Computed values

Compound	Case	Method	Remark	Share of the named motion in the band [%]
otherwise H-passivated (110) surface of Si	band of the rock of GeH3 bonded to Si (mixed with the motion of the slab's own bonds; 2 modes per cell) at the reacting site after the step Ge2H6(g) → GeH3* + GeH3* (at two bonded surface atoms (bare Si and bare Ge)), slab model with a cell area of 1.3 nm²	r²SCAN+rVV10	the product may have lower forms	72
hydroxylated α-Al2O3(0001), with 15.3 bridging OH per nm²	band of the bend of OH bonded to two Al (the 3rd highest in wavenumber of 3 such; 2 modes per cell) at the reacting site after the step Ru(dmbd)(CO)3 → Ru(dmbd)(CO)2* + CO (dmbd = 2,3-dimethylbutadiene), 1.4 nm² cell	r²SCAN+rVV10	the product may have lower forms; less sure, as it couples to atoms that were held	77
amorphous SiO₂ with a surface OH density of 4.1 nm⁻²	band of the rock of CH3 bonded to O (mixed with the bend of OH bonded to Si; 7 modes per cell) at the reacting site before the step O-H* + O-Hf(OMe)3* → (O)2Hf(OMe)2* + MeOH (earlier: Hf(OMe)4 monomer binds at O-H and loses OMe as MeOH), slab model with a cell area of 1.5 nm²	r²SCAN+rVV10	one small patch, and a learned potential made the glass	79
β-Si₃N₄(101̄0) covered with NH₂ (4.5 nm⁻²) and NH (4.5 nm⁻²)	band of the wag of NH2 bonded to Hf and Si (mixed with the twist of NH2 bonded to Hf and Si; one mode per cell) at the reacting site after the step N-H* + HfCl4 → N-HfCl3* + HCl, slab model with a cell area of 1.3 nm²	r²SCAN+rVV10	the product may have lower forms	57
clean Mo(110) surface	band of the in-plane vibration of H bonded to three Mo (mixed with the up-and-down vibration of H bonded to three Mo; the higher in wavenumber of 2 such; one mode per cell) at the reacting site before the step OMe* + H* → MeOH (earlier: MeOH dissociates at a bond to H), slab model with a cell area of 1.1 nm²	r²SCAN+rVV10	-	67
hydroxylated m-HfO₂(1̄11) (2.3 terminal OH and 2.3 μ-OH per nm²)	band of the skeletal bend at CH bonded to two C (mixed with the C-C stretch of CH bonded to two C; C-N stretch of NH bonded to C and Hf; the highest in wavenumber of 3 such; one mode per cell) at the reacting site after the step OH* + aniline → NHPh* + H2O, slab model with a cell area of 1.3 nm²	r²SCAN+rVV10	the product may have lower forms	27
clean Ir(111) surface	band of the antisymmetric deformation of CH3 bonded to C (mixed with the bend of CH bonded to two C and Ru; 2 modes per cell) at the reacting site after the step Ru(EtCp)2 → C14H17Ru* + H* (Ru(EtCp)2 dissociates at a C-H bond of an ethyl's CH3), slab model with a cell area of 1.0 nm²	r²SCAN+rVV10	the product may have lower forms	69
bare Al(111)	band of the rock of CH3 bonded to N (mixed with the antisymmetric deformation of CH3 bonded to N; the highest in wavenumber of 3 such; 4 modes per cell) at the reacting site after the step Hf(NMe2)4 → Hf(NMe2)3* + NMe2*, 1.1 nm² cell	r²SCAN+rVV10	the product may have lower forms	67
adsorbate-free Si₀.₅Ge₀.₅(001)-2×1	band of the rock of CH3 bonded to Si (mixed with the wag of SiH2 bonded to C and Si; 2 modes per cell) at the reacting site after the step SiH3CH3(g) → SiH2CH3* + H* (at the two atoms of one dimer (bare Si and bare Si)), slab model with a cell area of 2.5 nm²	r²SCAN+rVV10	the product may have lower forms	64
Ru(0001) with a (2×2) O adlayer at quarter-monolayer coverage in hcp hollows	band of the bend of CH bonded to two C and Pt (mixed with the rock of CH3 bonded to Pt; the 5th highest in wavenumber of 5 such; 3 modes per cell) at the reacting site after the step Pt(MeCp)Me3 → C9H15Pt* + H* (Pt(MeCp)Me3 dissociates at a C-H bond of the ring's methyl), slab model with a cell area of 1.0 nm²	r²SCAN+rVV10	the product may have lower forms	69
(111)-oriented bixbyite Y₂O₃ with a hydroxylated surface (bridging OH: 3.1 nm⁻²)	band of the skeletal bend at Y bonded to six O (mixed with the skeletal bend at Si bonded to three C and O; one mode per cell) at the reacting site after the step O-H* + SiMe3(NMe2) → O-SiMe3* + HNMe2, slab model with a cell area of 1.9 nm²	r²SCAN+rVV10	the product may have lower forms; less sure, as it couples to atoms that were held	35
Ge(100)-(2×1), with one SH and one H on each dimer, and every SH on the same side of the row	band of the rock of CH3 bonded to Si (mixed with the antisymmetric Si-C stretch of CH3 bonded to Si; the 3rd highest in wavenumber of 3 such; 3 modes per cell) at the reacting site after the step S-H* + SiMe3(NMe2) → S-SiMe3* + HNMe2, 1.3 nm² cell	r²SCAN+rVV10	the product may have lower forms	65
hydroxyl-terminated hexagonal La₂O₃(0001) with a surface OH density of 10.0 nm⁻²	band of the bend of OH bonded to Hf and two La (the higher in wavenumber of 2 such; one mode per cell) at the reacting site after the step O-H* + O-HfCl3* → (O)2HfCl2* + HCl (earlier: HfCl4 binds at O-H and loses Cl as HCl), slab model with a cell area of 1.2 nm²	r²SCAN+rVV10	one of several forms of this termination; the product may have lower forms	80
amorphous InGaZnO₄ with a surface OH density of 6.9 nm⁻²	band of the Ga-O stretch of O bonded to Ga and Mo (mixed with the Mo-O stretch of O bonded to Ga and Mo; one mode per cell) at the reacting site after the step O-H* + MoO2Cl2 → O-MoO2Cl* + HCl, slab model with a cell area of 1.2 nm²	r²SCAN+rVV10	one small patch, and a learned potential made the glass; the product may have lower forms; less sure, as it couples to atoms that were held	64